Task: estimate the r2SCAN+rVV10//rev-vdW-DF2 result for the reaction Ru(tmm)(CO)3* → Ru(CH2C(CH)CH2)(CO)3* + H* on Ru(10-11) (tmm: trimethylenemethane) (remark: this method puts whole depositions too far uphill).
Answer: reaction energy for separately adsorbed reactants and products -0.79 eV

Q: What does r2SCAN+rVV10//rev-vdW-DF2 give for *CH$_{2}$C → *CHC + *H over Mo(111) (remark: not checked against measurements)?
A: The reaction energy for separately adsorbed reactants and products is -0.82 eV.

Task: estimate the ωB97M-V//r2SCAN+rVV10 result for the reaction O-H* + Ru(C6H6)(chd) → O-Ru(chd)(C6H6·H)* (Ru(C6H6)(chd) = (benzene)(1,3-cyclohexadiene)ruthenium) on methylated amorphous SiO2 (a model of SiOCH), with 2.8 Si-CH3 and 1.4 OH per nm² (1.45 nm² cell) (remark: not checked against measurements; one patch of a glass that a learned potential made; the slab may have a lower form).
Answer: ΔE, separated reactants → adsorbed products 0.00 eV

Task: estimate the optB88-vdW//r2SCAN+rVV10 result for the reaction N-H* + butanal → N-(butanal·H)* on AlN(0001) with every outermost Al atom capped, 75% by NH$_{2}$ and 25% by NH$_{3}$ (slab cell with a surface area of 1.00 nm²) (remark: not checked against measurements; the polar slab has an unscreened field).
Answer: ΔE, separated reactants → adsorbed products 0.04 eV

Task: estimate the RPBE//r2SCAN+rVV10 result for the reaction Ru(C6H6)(chd) → Ru(chd)* + C6H6* (and then C6H6 leaves to the gas; Ru(C6H6)(chd) = (benzene)(1,3-cyclohexadiene)ruthenium) on TiN (100), bare (slab cell with a surface area of 1.16 nm²) (remark: not checked against measurements).
Answer: ΔE, separated reactants → adsorbed products 0.41 eV, reaction energy from the separated reactants to the separated products -0.06 eV and ΔE$_{des}$ (gaseous product) -0.46 eV

Task: estimate the r2SCAN+rVV10 result for the reaction O-[C3H9Si]* + Hf(NMe2)4 → O-Hf(NMe2)3* + [C3H9Si]NMe2 (Hf(NMe2)4 = tetrakis(dimethylamido)hafnium) at a full inhibitor layer of (dimethylamino)trimethylsilane (bound by SiMe3(NMe2) + H* → SiC3H9* + C2H7N; 3.9 per nm²), less one molecule per cell, on amorphous Ta$_{2}$O$_{5}$ with 4.7×10¹⁴ OH/cm² (slab cell with a surface area of 1.27 nm²) (remark: not checked against measurements; one patch of a glass that a learned potential made; the slab has a lower form).
Answer: ΔE, separated reactants → adsorbed products -0.07 eV and reaction energy from the separated reactants to the separated products -0.46 eV

Task: estimate the optB88-vdW//rev-vdW-DF2 result for the reaction Mo((CH3)3CN)(NH2)* → Mo((CH3)3CNH)(NH)* on Mo/N-terminated β-Mo2N(001) (remark: this method puts whole depositions too far uphill; the program warned about an electronic state).
Answer: reaction energy for separately adsorbed reactants and products 0.44 eV

Task: estimate the rev-vdW-DF2 result for the decomposition of surface-bound O$_{2}$ to 2 surface-bound oxygen atoms on Rh(111) already carrying 11.9 O per nm² (lateral cell area: 1.01 nm²) (remark: not checked against measurements).
Answer: reaction energy for separately adsorbed reactants and products -1.46 eV

Q: What does rev-vdW-DF2 give for Ta(CH$_{3}$O)$_{3}$(NH)* → Ta(CH$_{3}$O)$_{2}$(NH)* + CH$_{3}$O* on the N-terminated ε-TaN(10$\bar{1}$1) surface (remark: this method puts whole depositions too far uphill)?
A: The reaction energy for separately adsorbed reactants and products is -0.89 eV.

Q: What does r2SCAN+rVV10 give for the reaction Te (adatom) + Ge (top layer) → Te (top layer) + Ge (adatom) (an adatom's exchange into the top layer) on clean Si(001)-2x1, Ge top layer (lateral cell area of 2.36 nm²) (remark: not checked against measurements)?
A: The ΔE$_{rxn}$ is -0.28 eV.

Task: estimate the r2SCAN+rVV10//rev-vdW-DF2 result for the reaction Ta(cyclo[CCHCHCHCH])(Cp)* → Ta(Cp)* + cyclo[CCHCHCHCH]* on Si-terminated TaSi2(10-12) (remark: this method puts whole depositions too far uphill).
Answer: reaction energy for separately adsorbed reactants and products -0.45 eV

Task: estimate the RPBE//rev-vdW-DF2 result for Cl abstraction from adsorbed cyclo[CH(SiCl$_{2}$)CHCHCHCH] giving adsorbed cyclo[CH(SiCl)CHCHCHCH] and adsorbed Cl on Ru/Si-terminated CsCl-type RuSi(110) (remark: not checked against measurements).
Answer: reaction energy for separately adsorbed reactants and products 0.29 eV

Task: estimate the optB88-vdW//rev-vdW-DF2 result for the reaction Al(N(CH3)2)2(Cp)* → Al(N(CH3)2)(Cp)* + N(CH3)2* on Al-terminated Al3Ta(110) (remark: this method puts whole depositions too far uphill).
Answer: reaction energy for separately adsorbed reactants and products -0.01 eV

Task: estimate the rev-vdW-DF2 result for Ir(PF$_{3}$)* dissociation into Ir* and PF$_{3}$* on Si-terminated IrSi(011) (b < a < c setting) (remark: this method puts whole depositions too far uphill).
Answer: reaction energy for separately adsorbed reactants and products 0.90 eV

Task: estimate the optB88-vdW//r2SCAN+rVV10 result for the reaction [C2H5O]* + Mo(NtBu)2(NMe2)2 → NMe2* + [C2H5O]Mo(NtBu)2(NMe2) (Mo(NtBu)2(NMe2)2 = bis(tert-butylimido)bis(dimethylamido)molybdenum) at a full inhibitor layer of ethanol (bound by EtOH + OH* → C2H5O* + H2O; 5.4 per nm²) on amorphous Al$_{2}$O$_{3}$ with 7.2×10¹⁴ OH/cm² (slab cell with a surface area of 1.11 nm²) (remark: not checked against measurements; one patch of a glass that a learned potential made; the slab has a lower form).
Answer: reaction energy from the separated reactants to the separated products 1.44 eV

Q: What does RPBE//r2SCAN+rVV10 give for the etch step *PtCl2 + *Cl → PtCl3(g) (the Pt is an adatom, and takes Cl from the terrace) on Pt(111) with 0.9 Cl/nm² on the terrace (A = 1.07 nm² per surface cell) (remark: not checked against measurements; its electronic state is in doubt; the open-shell product is less sure)?
A: The reaction energy to the separated products is 1.88 eV and the energy to desorb the gaseous product is 2.27 eV.